{"formula": "F at the symmetric Σ3 (111)[1-10] tilt GB in body-centered cubic W", "case": "interstitial site, solute coverage 2.87 atoms/nm²", "xc": "LAK + Landauer transport", "remark": "the same calculation in r2SCAN missed its lab check on pure metals' clean boundaries; the solute changed the boundary's structure; the functionals differ widely on the added resistance; may not be converged", "excess specific resistance relative to the clean boundary [fΩ m²]": -0.060, "area-specific resistance [fΩ m²]": 1.61, "mean electron reflectivity [%]": 54.3, "ballistic Landauer conductance per unit area [×10¹⁵ S/m²]": 0.3367}
{"formula": "Zn at the Σ9 (114)[1-10] symmetric tilt grain boundary in fcc Rh", "case": "substituting for Rh, 3.26 solute atoms per nm²", "xc": "r2SCAN + Landauer transport", "remark": "this method missed its lab check on pure metals' clean boundaries; may not be converged", "excess specific resistance relative to the clean boundary [fΩ m²]": 0.181, "area-specific resistance [fΩ m²]": 0.591, "mean electron reflectivity [%]": 58.3, "ballistic Landauer conductance per unit area [×10¹⁵ S/m²]": 0.9872}
{"formula": "magnesium-containing Σ = 3 (112)[1-10] symmetrical tilt boundary in face-centred cubic Ir", "case": "substitutional solute on the Ir site, 1.38 atoms nm⁻²", "xc": "r2SCAN + Landauer transport", "remark": "this method missed its lab check on pure metals' clean boundaries; may not be converged", "excess specific resistance relative to the clean boundary [fΩ m²]": 0.112, "area-specific resistance [fΩ m²]": 0.687, "mean electron reflectivity [%]": 57.8, "ballistic Landauer conductance per unit area [×10¹⁵ S/m²]": 0.8415}
{"formula": "Sc at the Σ9 (114)[1-10] symmetric tilt grain boundary in bcc Mo", "case": "substitutional solute on the Mo site, 2.37 atoms nm⁻²", "xc": "LAK + Landauer transport", "remark": "the same calculation in r2SCAN missed its lab check on pure metals' clean boundaries; may not be converged", "excess specific resistance relative to the clean boundary [fΩ m²]": -0.005, "area-specific resistance [fΩ m²]": 0.954, "mean electron reflectivity [%]": 53.0, "ballistic Landauer conductance per unit area [×10¹⁵ S/m²]": 0.5560}
{"formula": "Sn on the Al site at the Σ3 (111)[1-10] symmetric tilt grain boundary of CsCl-type NiAl", "case": "with 3.52 solute atoms per square nanometre", "xc": "PBEsol + Landauer transport", "remark": "the same calculation in r2SCAN missed its lab check on pure metals' clean boundaries; may not be converged", "excess specific resistance relative to the clean boundary [fΩ m²]": 0.004, "area-specific resistance [fΩ m²]": 0.683, "mean electron reflectivity [%]": 42.5, "ballistic Landauer conductance per unit area [×10¹⁵ S/m²]": 0.6229}